{"compound": "LaNi4Si (221)", "space_group": "Cmmm, No. 65", "system": "no spin", "method": "r²SCAN", "electron work function [eV]": 3.6}
{"compound": "CuBe4Al", "space_group": "F-43m, No. 216", "method": "r²SCAN", "total magnetic moment per atom [μB per atom]": 0.0}
{"compound": "PbPr2Si2S8", "space_group": "Cc, No. 9", "method": "r²SCAN", "remark": "4f moments left out", "total magnetic moment per atom [μB per atom]": 0.0}
{"compound": "TiV5 (-111)", "space_group": "P-1, No. 2", "method": "GGA-PBEsol", "electron work function [eV]": 4.8}
{"compound": "TiNiGe", "space_group": "Pnma, No. 62", "method": "r2SCAN+DMFT at 600 K with a fixed double counting", "minimum of the magnetic-ion character at the VBM and at the CBM (DMFT, 0 if gapless or if the gap is set by a wide band) [%]": 0.00}
{"compound": "RbKS", "space_group": "Pnma, No. 62", "method": "r2SCAN+rVV10", "bulk modulus B0 [GPa]": 22}
{"compound": "Zr2NiAl3 (11-20)", "space_group": "R-3m, No. 166", "system": "no spin", "method": "GGA-PBEsol", "surface formation energy [J/m²]": 2.0}
{"compound": "MoRu7", "space_group": "P-6m2, No. 187", "method": "r²SCAN", "average volume per atom [Å³ per atom]": 14}